Compound	Case	Method	Remark	Result
hydroxylated hexagonal La2O3(0001) with 10.0 × 10¹⁴ OH per cm²	band of the antisymmetric La-O stretch of OH bonded to three La (mixed with the bend of OH bonded to three La; 4 modes per cell), 1.2 nm² cell	PBEsol	not checked against measurements; one of several forms of this termination; less sure, as it couples to atoms that were held	IR intensity per cell with the field normal to the surface 11 km/mol
hydroxylated m-HfO2(001) with 7.6 bridging OH/nm²	band of the O-H stretch of hydrogen-bonded OH bonded to two Hf (the lower in wavenumber of 2 such; one mode per cell) at the reacting site after the step O-H* + O-HfCl3* → (O)2HfCl2* + HCl (earlier: HfCl4 binds at O-H and loses Cl as HCl; one surface proton had also moved), 1.1 nm² cell	r2SCAN+rVV10	not checked against measurements; the product may have lower forms	IR intensity per cell with the field normal to the surface 1.2 km/mol
(0001) surface of β-Si3N4 bearing 6.0 OH and 6.0 NH per square nanometer	band of the antisymmetric C-H stretch of CH3 bonded to N (the lower in wavenumber of 2 such; 9 modes per cell) at the reacting site after the step O-H* + Hf(NMe2)4 → O-Hf(NMe2)3* + HNMe2, 1.5 nm² cell	rev-vdW-DF2	not checked against measurements; the product may have lower forms	IR intensity per cell with the field normal to the surface 110 km/mol
InGaZnO4 (amorphous, surface OH: 6.9 nm⁻²)	band of the O-H stretch of weakly hydrogen-bonded OH bonded to Ga and In (one mode per cell) at the reacting site before the step O-H* + O-Si(SiCl3)Cl2* → (O)2Si(SiCl3)Cl* + HCl (earlier: Si2Cl6 binds at O-H and loses Cl as HCl; SiCl3 = trichlorosilyl), 1.2 nm² cell	PBEsol	not checked against measurements; one small patch, and a learned potential made the glass	IR intensity per cell with the field normal to the surface 42 km/mol
α-cristobalite SiO2(101) with a single-silanol density of 4.9 nm⁻²	band of the symmetric C-H stretch of CH3 bonded to C (one mode per cell) at the reacting site after the step O-H* + Hf(MeCp)2Me(OMe) → O-Hf(MeCp)Me(OMe)* + MeCpH, 1.6 nm² cell	PBEsol	not checked against measurements; the product may have lower forms; rough, from few k-points	integrated IR absorption intensity per cell, summed over both in-plane polarisations 6.5 km/mol
bare Mo(110)	band of the C-H stretch of CH bonded to two C and Co (the lower in wavenumber of 2 such; 2 modes per cell) at the reacting site after the step CoCp(CO)2 → Co(C5H5)(CO)* + CO*, 1.1 nm² cell	PBEsol	not checked against measurements; the product may have lower forms	IR intensity per cell with the field normal to the surface 0.0 km/mol
H-covered Si(001)-2×1	band of the bend of GeH bonded to Ge and two Si (4 modes per cell) at the reacting site after the step H* + H* → H2(g) (with one atom from each of two neighbouring top atoms that aren't dimerised (GeH-H and GeH-H); each site atom also has an outer H), 2.4 nm² cell	r2SCAN+rVV10	not checked against measurements; the product may have lower forms	IR intensity per cell with the field normal to the surface 0.2 km/mol
bare α-Al2O3(0001)	band of the Hf-Cl stretch of Cl bonded to Hf (mixed with the motion of the slab's own bonds; 2 modes per cell) at the reacting site after the step HfCl4 → HfCl3* + Cl*, 1.4 nm² cell	rev-vdW-DF2	not checked against measurements; other bonds also changed, which the equation doesn't show; the product may have lower forms; less sure, as it couples to atoms that were held	IR intensity per cell with the field normal to the surface 13 km/mol
fully passivated Ge(100)-2×1 with one SH on each dimer atom along one side of the row and one H on each along the other	band of the Ge-S stretch of SH bonded to Ge (2 modes per cell) at the reacting site after the step S-H* + Hf(NMe2)4 → S-Hf(NMe2)3* + HNMe2, 1.3 nm² cell	PBEsol	not checked against measurements; the product may have lower forms; rough, from few k-points	integrated IR absorption intensity per cell, summed over both in-plane polarisations 21 km/mol
NH2/H-terminated AlN(10-10) (one NH2 on each surface Al, one H on each surface N)	band of the N-C stretch of CH3 bonded to N (mixed with the N-C stretch of CH2 bonded to C and N; C-C stretch of CH3 bonded to C; the highest in wavenumber of 3 such; one mode per cell) at the reacting site after the step N-H* + Hf(NEtMe)4 → N-Hf(NEtMe)3* + HNEtMe, 0.9 nm² cell	PBEsol	not checked against measurements; the product may have lower forms; rough, from few k-points	integrated IR absorption intensity per cell, summed over both in-plane polarisations 74 km/mol
NH2/H-terminated GaN(10-10) (one NH2 on each surface Ga, one H on each surface N)	band of the antisymmetric N-H stretch of weakly hydrogen-bonded NH2 bonded to Ga (2 modes per cell) at the reacting site before the step N-H* + SiMe3(NMe2) → N-SiMe3* + HNMe2, 1.0 nm² cell	rev-vdW-DF2	not checked against measurements	IR intensity per cell with the field normal to the surface 0.1 km/mol
clean Ru(0001)	band of the antisymmetric C-H stretch of CH3 bonded to Ru and Si (2 modes per cell) at the reacting site after the step SiHMe3 → SiMe3* + H*, 1.0 nm² cell	r2SCAN+rVV10	not checked against measurements; the product may have lower forms	IR intensity per cell with the field normal to the surface 0.1 km/mol
clean W(110)	band of the C-O stretch of CO bonded to Mo (the 2nd highest in wavenumber of 3 such; one mode per cell) at the reacting site after the step Mo(CO)6 → Mo(CO)5* + CO*, 1.1 nm² cell	r2SCAN+rVV10	not checked against measurements; the product may have lower forms	IR intensity per cell with the field normal to the surface 3.3 km/mol
clean Ir(111)	band of the Mo-O stretch of O bonded to Ir and Mo (one mode per cell) at the reacting site after the step MoOCl4 → MoOCl3* + Cl*, 1.0 nm² cell	r2SCAN+rVV10	not checked against measurements; the product may have lower forms	IR intensity per cell with the field normal to the surface 0.1 km/mol
clean Al(111)	band of the antisymmetric Mo-O stretch of O bonded to Al and Mo (mixed with the Al-O stretch of O bonded to Al and Mo; one mode per cell) at the reacting site after the step MoO2Cl2 → MoO2Cl* + Cl*, 1.1 nm² cell	r2SCAN+rVV10	not checked against measurements; this method's intensities are noisy here, and weak ones by twofold or more; the product may have lower forms	IR intensity per cell with the field normal to the surface 2.0 km/mol
TiN(111), with a full layer of F in the places of the next N	band of the symmetric Ti-F stretch of F bonded to three Ti (the higher in wavenumber of 2 such; one mode per cell), 0.9 nm² cell	PBEsol	not checked against measurements; an idealized termination	IR intensity per cell with the field normal to the surface 110 km/mol
clean Si0.25Ge0.75(001)-2×1	band of the Si-H stretch of SiH bonded to two Cl and Si (one mode per cell) at the reacting site after the step SiH2Cl2(g) → SiHCl2* + H* (at the two atoms of one dimer (bare Si and bare Si)), 2.5 nm² cell	rev-vdW-DF2	not checked against measurements; the product may have lower forms	IR intensity per cell with the field normal to the surface 0.9 km/mol
bare β-Ga2O3(010)	band of the Ga-O stretch of O bonded to Ga and Mo (one mode per cell) at the reacting site after the step MoO2Cl2 → MoO2Cl* + Cl*, 1.4 nm² cell	r2SCAN+rVV10	not checked against measurements; other bonds also changed, which the equation doesn't show; the product may have lower forms	IR intensity per cell with the field normal to the surface 5.8 km/mol